DFT results

compound; space group; system; theory; root-mean-square displacement of Rb along one axis at 298 K by PBEsol [Å]
hexagonal RbCdP; P6_3/mmc; element: Rb; PBEsol, harmonic; 0.149